amorphous Al26Ti8Te66 oxide
functional: r2SCAN meta-GGA
remark: a learned potential made the glass
static dielectric constant: 14.477

amorphous 51.5Y$_2$O$_3$–48.5HfO$_2$ (mol%)
functional: r2SCAN meta-GGA
remark: a learned potential made the glass
static dielectric constant: 19.780

amorphous Si53Al29Ca13Ti5 oxide
functional: r2SCAN meta-GGA
remark: a learned potential made the glass
static dielectric constant: 6.624

a-B$_{68}$H$_{32}$ (mass density 2.122 g cm⁻³)
functional: r2SCAN meta-GGA
remark: a learned potential made the glass
static dielectric constant: 10.260

amorphous 67SiO$_2$–13.6P$_2$O$_5$–19.3SrO (mol%)
functional: r2SCAN meta-GGA
remark: a learned potential made the glass
static dielectric constant: 5.352

amorphous 49.3Nb$_2$O$_5$–31.3SiO$_2$–19.4HfO$_2$ (mol%)
functional: r2SCAN meta-GGA
remark: a learned potential made the glass
static dielectric constant: 15.404

amorphous 84.2SnO$_2$–6In$_2$O$_3$–3.3Ga$_2$O$_3$–6.6ZnO (mol%)
functional: r2SCAN meta-GGA
remark: a learned potential made the glass
static dielectric constant: 14.694

amorphous As43Sb19Se38
functional: r2SCAN meta-GGA
remark: a learned potential made the glass
static dielectric constant: 17.481

a-Si$_{0.52}$Mg$_{0.48}$O$_{0.744}$N$_{0.517}$
functional: r2SCAN meta-GGA
remark: a learned potential made the glass
static dielectric constant: 8.947

amorphous 64.5SiO$_2$–26.2MgO–9.3P$_2$O$_5$ (mol%)
functional: r2SCAN meta-GGA
remark: a learned potential made the glass
static dielectric constant: 5.103

amorphous Si88Ca12 oxynitride with 59% N
functional: r2SCAN meta-GGA
remark: a learned potential made the glass
static dielectric constant: 7.882

a-Al$_{0.62}$Y$_{0.38}$ON$_{0.333}$
functional: r2SCAN meta-GGA
remark: a learned potential made the glass
static dielectric constant: 13.259

amorphous 51.7In$_2$O$_3$–17.8Ga$_2$O$_3$–16.9ZnO–13.6SnO$_2$ (mol%)
functional: r2SCAN meta-GGA
remark: a learned potential made the glass
static dielectric constant: 14.580

amorphous 19Al$_2$O$_3$–34.5ZrO$_2$–32.1HfO$_2$–14.3TiO$_2$ (mol%)
functional: r2SCAN meta-GGA
remark: a learned potential made the glass
static dielectric constant: 17.699

amorphous Si54Ca46 oxide
functional: r2SCAN meta-GGA
remark: a learned potential made the glass
static dielectric constant: 8.040

amorphous 47.4HfO$_2$–37SiO$_2$–15.6Al$_2$O$_3$ (mol%)
functional: r2SCAN meta-GGA
remark: a learned potential made the glass
static dielectric constant: 9.428